DFT results

Q: What does r2SCAN ΔSCF on r2SCAN+rVV10 geometries give for a surface Y atom (bonded to 5 O, and to Cl of the adsorbate; 0.9 Å below the adsorbate-free surface's top heavy atom; one of 3 alike) beside reacted HCl (split into Cl (on Y) and H (on O)) on clean bixbyite Y₂O₃(111) surface (0.52 nm⁻² coverage) (remark: its lab check passed, but had no case like this; its calibration, in a metal, may not carry over; other products may be lower; less sure for a transition metal in a compound)?
A: The core-level Y 3d5/2 binding energy (from the vacuum level of the adsorbate-free surface, calibrated to one measured line) is 161.08 eV.